{"compound": "Cd2CoMnSi2O10", "space_group": "P-1", "method": "DFT-r2SCAN", "density [g/cm³]": 5.41, "energy above competing phases [meV/atom]": 68, "cohesive energy [eV/atom]": 5.00}
{"compound": "Li2InBS3", "space_group": "Pnma", "method": "r2SCAN+rVV10", "density [g/cm³]": 2.94, "energy above competing phases [meV/atom]": 184, "cohesive energy [eV/atom]": 3.93}
{"compound": "CaTaO3", "space_group": "Pnma", "method": "DFT-r2SCAN", "density [g/cm³]": 7.32, "energy above competing phases [meV/atom]": 117, "cohesive energy [eV/atom]": 6.80, "states at Fermi level [per eV per atom]": 0.31}
{"compound": "Li7Fe11O20", "space_group": "C2/m", "method": "r2SCAN+U", "density [g/cm³]": 4.43, "energy above competing phases [meV/atom]": 46}